niobium tin telluride NbSnTe₄, 2D sheet / r2SCAN / work function 5.02 eV
TaWS4, sheet, +0.75% uniaxial strain in its plane, at right angles to a shortest lattice vector / PBE / work function 5.82 eV
hafnium tantalum selenide HfTaSe₄, 2D sheet / WC / work function 5.05 eV
Fe₂SbPSe₆, 2D sheet, both in-plane lattice constants changed by +6% / revPBE (remark: doubtful) / work function 4.37 eV
niobium selenide NbSe₂, 2D sheet, both in-plane lattice constants changed by +1.2% / PBE / work function 5.58 eV
ZrPbPBr, 2D sheet, both in-plane lattice constants changed by +1.6% / PBEsol / work function 4.25 eV
ZrSnS2Se2, sheet, +2.4% biaxial strain in its plane / WC / work function 6.18 eV
zirconium tin selenide ZrSnSe₄, 2D sheet / LDA / work function 6.01 eV
TiSnSe₂S₂, 2D sheet, with the lattice vectors of ZrSnSe₂S₂ / PBE (remark: doubtful) / work function 5.98 eV
Ge₂MnSe₄, 2D sheet / rev-vdW-DF2 / work function 5.30 eV
CoCrS2Br2, sheet / PBE (remark: doubtful) / work function 5.43 eV
Al₂TeI₂, 2D sheet / PW91 / work function 3.87 eV
manganese gallium aluminum sulfide MnGaAlS₄, 2D sheet / PBE (remark: doubtful) / work function 3.61 eV
tungsten selenide WSe₂, 2D sheet / r2SCAN / work function 5.21 eV
TaSe2, sheet, +2.4% biaxial strain in its plane / r2SCAN / work function 5.62 eV
ordered HfSSe₀.₅Te₀.₅, 2D sheet, both in-plane lattice constants changed by -1.2% / PBE (remark: doubtful) / work function 4.91 eV
Ga2SeTe2, sheet / PBE / work function 5.12 eV
PdNb2S6, sheet, +1% biaxial strain in its plane / PBEsol / work function 5.70 eV
NbSSe, 2D sheet, both in-plane lattice constants changed by -3% / r2SCAN (remark: doubtful) / work function 5.63 eV
titanium vanadium tin sulfide TiVSnS₆, 2D sheet / PBE / work function 5.81 eV
niobium tungsten molybdenum sulfide Nb₂W₂MoS₁₀, 2D sheet / r2SCAN / work function 5.99 eV
chromium selenide Cr₃Se₄, 2D sheet, uniaxially strained by +1% along a shortest lattice vector / PBEsol / work function 5.14 eV
HfSnS₂Se₂, 2D sheet / PBE (remark: doubtful) / work function 5.87 eV
TiOCl, sheet, -1.2% biaxial strain in its plane / LDA / work function 5.34 eV